DFT results

| crystal | case | theory | remark | result | lab value |
|---|---|---|---|---|---|
| sodium/InGaAs2 (001) interface | - | r2SCAN with HSE06 band edges | this method failed a lab check: a barrier's change between two contacts on one III–V crystal; this method failed a lab check: a barrier's change between two nitrides or other such compounds on Si or Ge | barrier height ΦBn -0.22 eV; barrier height ΦBp 0.73 eV | - |
| ZrW2/beryllium telluride (001) interface | - | r2SCAN with HSE06 band edges | this method failed its lab check | barrier height ΦBn 1.61 eV; barrier height ΦBp 0.80 eV | - |
| a-Y0.6Be0.4O1.3/4H-SiC stack | - | r2SCAN with hybrid band edges | a learned potential made the glass; this method failed a lab check: barrier for electrons | CBO (insulator relative to the semiconductor) 0.895 eV | - |
| hexagonal Ti2GaC (0001) on trigonal silica (10-10) | - | r2SCAN+rVV10 with HSE06 band edges | this method failed a lab check: a barrier's change between two metals on one substrate | barrier height ΦBn 2.42 eV; barrier height ΦBp 5.44 eV | - |
| Zr2Ag/SiGe (001) interface | - | r2SCAN with HSE06 band edges | this method failed its lab check | barrier height ΦBn 0.74 eV; barrier height ΦBp 0.30 eV | - |
| cubic lanthanum (111) on enargite-type copper selenophosphate (010) | - | r2SCAN+rVV10 with HSE06 band edges | this method failed a lab check: a barrier's change between two metals on one substrate | barrier height ΦBn 0.08 eV; barrier height ΦBp 0.99 eV | - |
| dinickel silicide/silicon (001) interface, with Ba segregated at the interface | - | r2SCAN with HSE06 band edges | this method failed its lab check | barrier height ΦBn 0.35 eV; barrier height ΦBp 0.77 eV | - |
| monolayer PdSe2 on TaC(100) | - | r2SCAN+rVV10 with HSE06 band edges | the sheet didn't stay whole; this method failed a lab check: a barrier's change between two contacts, against spectra | barrier height ΦBn 0.778 eV; barrier height ΦBp 1.467 eV | - |
| AuGa/silicon (001) interface | - | r2SCAN with HSE06 band edges | this method failed its lab check | barrier height ΦBn 0.68 eV; barrier height ΦBp 0.44 eV | - |
| Pnma Ni3B(010) on P63/mmc LiNbO2(0001) | - | r2SCAN+rVV10 with HSE06 band edges | this method failed a lab check: a barrier's change between two metals on one substrate | barrier height ΦBn 1.94 eV; barrier height ΦBp 0.42 eV | - |
| Ti5Si3/Si interface with Ti5Si3(0001) ∥ Si(111) | - | HSE06 | an idealized interface; the same calculation in r2SCAN failed its lab check | electron Schottky barrier height 0.67 eV; SBH for holes 0.49 eV | - |
| AuSn/aluminum phosphide (001) interface | - | r2SCAN with HSE06 band edges | this method failed its lab check | barrier height ΦBn 0.75 eV; barrier height ΦBp 1.50 eV | - |
| hexagonal Sc5Si3 (10-10) on cubic potassium zinc fluoride (110) | - | r2SCAN+rVV10 with HSE06 band edges | this method failed a lab check: a barrier's change between two metals on one substrate | barrier height ΦBn 0.98 eV; barrier height ΦBp 5.40 eV | - |
| Nb3Pt on H-terminated diamond(001) | - | r2SCAN with HSE06 band edges | this method failed its lab check | barrier height ΦBn 4.65 eV; barrier height ΦBp 0.65 eV | - |
| Cr on AlGaN2(000-1) | - | r2SCAN with HSE06 band edges | this method failed its lab check | barrier height ΦBn 1.51 eV; barrier height ΦBp 2.67 eV | - |
| α-Co2Si (101) on monoclinic hafnium triselenide (001) | - | r2SCAN+rVV10 with HSE06 band edges | this method failed a lab check: a barrier's change between two metals on one substrate | barrier height ΦBn 0.06 eV; barrier height ΦBp 0.77 eV | - |
| orthorhombic V2B3 (010) on cubic zinc telluride (110) | - | r2SCAN+rVV10 with HSE06 band edges | this method failed a lab check: a barrier's change between two metals on one substrate | barrier height ΦBn 0.97 eV; barrier height ΦBp 1.06 eV | - |
| sodium/cadmium sulfide (0001) interface | - | r2SCAN with HSE06 band edges | this method failed a lab check: a barrier's change between two contacts on one III–V crystal; this method failed a lab check: a barrier's change between two nitrides or other such compounds on Si or Ge | barrier height ΦBn -0.45 eV; barrier height ΦBp 2.61 eV | - |
| ruthenium aluminide (110) on a tin monoxide (001) substrate | - | r2SCAN+rVV10 with HSE06 band edges | - | barrier height ΦBn -0.28 eV | - |
| cubic lanthanum monosulfide (100) on cubic boron phosphide (110) | - | r2SCAN+rVV10 with HSE06 band edges | this method failed a lab check: a barrier's change between two metals on one substrate | barrier height ΦBn 1.25 eV; barrier height ΦBp 0.70 eV | - |
| L12 trinickel silicide (110) on cubic hafnium oxide (110) | - | r2SCAN+rVV10 with HSE06 band edges | this method failed a lab check: a barrier's change between two metals on one substrate | barrier height ΦBn 2.07 eV; barrier height ΦBp 3.36 eV | - |
| body-centered cubic sodium (110) on tetragonal copper zinc germanium sulfide (110) | - | r2SCAN+rVV10 with HSE06 band edges | this method failed a lab check: a barrier's change between two metals on one substrate | barrier height ΦBn 0.42 eV; barrier height ΦBp 1.24 eV | - |
| monolayer gallium telluride/zirconium ditelluride interface | - | r2SCAN+rVV10 with HSE06 band edges | this method failed a lab check: a barrier's change between two contacts, against spectra | barrier height ΦBn 1.362 eV; barrier height ΦBp 0.761 eV | - |
| rhenium monosilicide/silicon (110) interface, with Zr segregated at the interface | - | r2SCAN with HSE06 band edges | this method failed its lab check | barrier height ΦBn 0.56 eV; barrier height ΦBp 0.56 eV | - |
| tetragonal zirconium trialuminide (101) on cubic YAG (110) | - | r2SCAN+rVV10 with HSE06 band edges | this method failed a lab check: a barrier's change between two metals on one substrate | barrier height ΦBn 1.54 eV; barrier height ΦBp 4.71 eV | - |
| Bi in place of Si at the interface of C54-TiSi2(311) on Si(111) | 1.3×10¹⁴ per cm² | HSE06 | an idealized interface; the same calculation in r2SCAN failed its lab check | electron Schottky barrier height 0.30 eV; SBH for holes 0.85 eV | - |
| a-NdTaO4/gallium nitride stack | - | r2SCAN with hybrid band edges | a learned potential made the glass; this method failed a lab check: barrier for electrons; 4f levels left out | CBO (insulator relative to the semiconductor) 1.872 eV | - |
| LaPd3/beryllium telluride (110) interface | - | r2SCAN with HSE06 band edges | this method failed its lab check | barrier height ΦBn 1.48 eV; barrier height ΦBp 0.93 eV | - |
| platinum/aluminum arsenide (001) interface | - | r2SCAN with HSE06 band edges | this method failed a lab check: a barrier's change between two contacts on one III–V crystal; this method failed a lab check: a barrier's change between two nitrides or other such compounds on Si or Ge | barrier height ΦBn 1.04 eV; barrier height ΦBp 0.95 eV | Pt on AlAs: Schottky barrier for electrons = 1 eV (n-type, typical value) |
| vanadium nitride/aluminum nitride (0001) interface | - | r2SCAN with HSE06 band edges | this method failed its lab check | barrier height ΦBn 1.94 eV; barrier height ΦBp 3.67 eV | - |
| RhSi on Si(110), with segregated Pt | - | r2SCAN with HSE06 band edges | this method failed its lab check | barrier height ΦBn 0.67 eV; barrier height ΦBp 0.45 eV | - |
| L12 TmIn3 (100) on silicon carbide (110) (F-43m) | - | r2SCAN+rVV10 with HSE06 band edges | this method failed a lab check: a barrier's change between two metals on one substrate; 4f levels left out | barrier height ΦBn 0.85 eV; barrier height ΦBp 1.37 eV | - |